crystal & space group & case & method & result \\
\hline
Sr2MgRhO6 & I4/m & (101) surface, ending in half a plane of Mg over O, from the bulk band edges & HSE06 & VBM depth below vacuum 5.03 eV \\
Y4RhPd3 & Pmm2 & (011) surface, ending in Y over Pd and Rh and, on the other side, ending in Y over Pd, Pd, Y and Y & r2SCAN & γ_avg 1.43 J/m²; average isotropic surface stress (positive = tensile) 0.3 N/m \\
monoclinic Fe1 Ni3(20-1) slab & C2/m & Fe-terminated, with Ni beneath and, on the other side, Ni-terminated, with Ni and Ni beneath & r2SCAN & γ_avg 2.49 J/m²; average isotropic surface stress (positive = tensile) 1.9 N/m \\
triclinic C18H16CdN14O2(10-1) slab & P-1 & terminated by 2 H, with C beneath, from the bulk band edges & r2SCAN+rVV10 & conduction band minimum below the vacuum level 2.70 eV \\